Computed values

Within rev-vdW-DF2, CH3CHI adsorbed on Ru(0001) precovered with 3.1 Me-amd per nm² (1.59 nm² cell, Me-amd: N,N'-dimethylacetamidinate) is found to have a shortest adsorbate-to-substrate I–Ru bond distance of 2.66 Å, a maximum C-H bond length within the adsorbate of 1.20 Å, a length of the C–C bond in the adsorbed state of 1.46 Å and an intra-adsorbate C–I bond length of 2.18 Å.